[r2SCAN] orthorhombic AlAs2Ga2Sb (Imm2), neutral gallium vacancy (next to 4 As), 30 atoms per supercell (remark: doubtful: the moment doesn't fit the electron count, so bands are partly filled on this k-mesh): net μ_spin per cell = 0.852 Bohr magnetons, largest local magnetic moment (spin contribution) = 0.053 Bohr magnetons
[r2SCAN+D3(BJ)-ATM] monoclinic S3Zr (P21/m), bromine replacing sulfur (site 3 of 3), doped at 1 in 24, biaxially strained by +2% in the (001) plane (remark: doubtful): net μ_spin per cell = 0.333 Bohr magnetons, largest local magnetic moment (spin contribution) = 0.165 Bohr magnetons
[PBEsol] tetragonal FeGa3 (P42/mnm), manganese replacing iron, 25% Mn-doped: net μ_spin per cell = 1 Bohr magnetons, largest local magnetic moment (spin contribution) = 0.831 Bohr magnetons
[PBE+U] rhombohedral MnS (R-3m), neutral nitrogen interstitial defect, 28 atoms per supercell: net μ_spin per cell = 1 Bohr magnetons, largest local magnetic moment (spin contribution) = 4.456 Bohr magnetons